First-principles data

When Fe₁₄MnV (Cmmm) is calculated with r2SCAN meta-GGA, the magnetic moment is 2.3 μB/atom. We ran r²SCAN+rVV10 on PuLiCs₂At₆ (Fm-3m) and found that its magnetic moment is 0.5 μB/atom. When Bi₅Pt₂Ba₁₂ (C2/m) is calculated with r²SCAN+rVV10, the magnetic moment is 0.1 μB/atom. When Co2N (P-31m) is calculated with r2SCAN meta-GGA, the magnetic moment is 0.0 μB/atom. We ran r2SCAN meta-GGA on Gd₂Ba₂O₅ (P4mm) and found that its magnetic moment is 0.0 μB/atom. When WAm₆MgO₁₂ (R-3) is calculated with r²SCAN+U, the magnetic moment is 0.0 μB/atom. We ran r²SCAN+U+rVV10 on MoBr₃Cl (C2/m) and found that its magnetic moment is 0.4 μB/atom. We ran r2SCAN meta-GGA on ScZr2Ag6 (R-3m) and found that its magnetic moment is 0.0 μB/atom. When EuBN₂ (R-3c) is calculated with r2SCAN meta-GGA, the magnetic moment is 1.5 μB/atom. When MnNi₃S₄ (P-43m) is calculated with r2SCAN meta-GGA, the magnetic moment is 0.1 μB/atom. We ran r²SCAN+U+rVV10 on Fe₂CuCl₈ (C2/m) and found that its magnetic moment is 0.0 μB/atom. We ran r2SCAN meta-GGA on KBa3RuO6 (R-3c) and found that its magnetic moment is 0.0 μB/atom. We ran r²SCAN+rVV10 on UAuRbTeSe₂ (Cmcm) and found that its magnetic moment is 0.0 μB/atom. When IrYO₅ (C2/c) is calculated with r2SCAN meta-GGA, the magnetic moment is 0.0 μB/atom. When Co₄TiSi₂ (P4₂/mnm) is calculated with r2SCAN meta-GGA, the magnetic moment is 0.9 μB/atom. We ran r2SCAN meta-GGA on Fe₃MnB₄ (Pmm2) and found that its magnetic moment is 1.0 μB/atom. We ran r²SCAN+U on HfCoMg₃₀O₃₂ (P4/mmm) and found that its magnetic moment is 0.0 μB/atom. When Zn₂Cu₂Ni₅ (P-1) is calculated with r2SCAN meta-GGA, the magnetic moment is 0.2 μB/atom. We ran r2SCAN meta-GGA on Nb2Mn3Pt (R-3m) and found that its magnetic moment is 0.0 μB/atom. When TiEu₃O₆ (Cmc2₁) is calculated with r2SCAN meta-GGA, the magnetic moment is 1.9 μB/atom. We ran r²SCAN+U on ScCeCl₅ (P2₁/m) and found that its magnetic moment is 0.3 μB/atom. When Rb4TlO3 (Cc) is calculated with r²SCAN+rVV10, the magnetic moment is 0.0 μB/atom. We ran r2SCAN meta-GGA on RuZrBa₂O₆ (Fm-3m) and found that its magnetic moment is 0.2 μB/atom. We ran r²SCAN+rVV10 on EuLaI₄ (C2/c) and found that its magnetic moment is 0.0 μB/atom. When Ru₅Cr (Amm2) is calculated with r2SCAN meta-GGA, the magnetic moment is 0.0 μB/atom. We ran r2SCAN meta-GGA on Ni₃CrSb₄ (P-3m1) and found that its magnetic moment is 0.5 μB/atom. We ran r2SCAN meta-GGA on La2CuGe (P21/m) and found that its magnetic moment is 0.0 μB/atom. When CeBr₂Cl (Cmcm) is calculated with r²SCAN+rVV10, the magnetic moment is 0.0 μB/atom. We ran r2SCAN meta-GGA on V6Ni16Si7 (Fm-3m) and found that its magnetic moment is 0.1 μB/atom. We ran r²SCAN+U on WAmBa₂O₆ (C2/m) and found that its magnetic moment is 0.0 μB/atom. We ran r²SCAN+rVV10 on 2H-GdI₂ and found that its magnetic moment is 0.0 μB/atom. Experiment gives GdI2 (P63/mmc) a saturation moment per atom of 2.44 μB (bulk). We ran r²SCAN+U on PuAgKBr₅ (C2/c) and found that its magnetic moment is 0.6 μB/atom.